Calculated properties

formula; symmetry; method; remark; formation energy [eV atom⁻¹]
MoRuN; No. 119; MACE-MPA-0 (machine-learned potential); -; 0.01
W2Ta2Se7Te; No. 156; PET-OMAD-S (machine-learned potential); doubtful: it includes the strain energy of another functional's geometry; -0.63